* hexagonal Mo₃KTe₃ [P6₃/m, #176], (0001) slab, 4.6 Å thin film: PBEsol E_surf 0.90 J m-2
* cubic Te [Pm3̄m, #221]: SevenNet-l3i5 (machine-learned potential) bulk modulus 46 GPa; vs lab value: Te (P3121): bulk modulus = 24 GPa
* Ag3Cu3Sn2 [Pm], neutral Sn-on-Ag antisite (site 1 of 3), 32-atom cell, from the pure elements: PET-OMat-S (machine-learned potential) defect formation enthalpy ΔH_f 0.58 eV
* orthorhombic Cu₄CaLi [Cmmm, #65], +0.5% biaxial strain in the (100) plane ({11-20} of the parent hexagonal lattice): r2SCAN density of states N(E) averaged over approximately E_F ± 0.4 eV 0.370 states/eV per atom
* tetragonal Rb₅H₄Cl [I4/mmm, #139], (001) slab, 9.3 Å thin film: HSE06@PBE CBM depth below vacuum 0.80 eV
* tetragonal Al₃AsSb₂ [P4̄m2, #115], neutral Alᵢ, supercell size: 24 atoms: RPBE (remark: doubtful) total spin moment per cell 0.000 μ_B, maximum local spin moment 0.000 μ_B
* monoclinic Mo₂S₃Se [Cm, #8], isolated sheet, 1L: LDA (remark: doubtful) CBM depth below vacuum 4.22 eV
* hexagonal AgCo [P6̄m2, #187], (112̄0) slab, 9.3 Å thin film: PBE calculated E_gap 0.00 eV
* YSc2N3 [Immm]: PBEsol Hill-averaged shear modulus G_H 145.7 GPa, VRH Young's modulus 349.7 GPa, ν_VRH 0.200, polycrystalline longitudinal sound velocity 8.826 km/s, S-wave velocity of the polycrystalline material 5.405 km/s, Debye temperature (elastic) 770.6 K
* NbMo [Pm-3m], (110) surface, 9.1 Å film: PBEsol (remark: doubtful: it includes the strain energy of another functional's geometry) E_surf 2.84 J m-2
* C54 TiSi₂, (001) slab, 12.7 Å thin film: r2SCAN density of states N(E) averaged over approximately E_F ± 0.2 eV 0.530 states/eV per atom
* InSb, (110)-oriented film, thickness t ≈ 12 Å: r2SCAN calculated E_gap 0.84 eV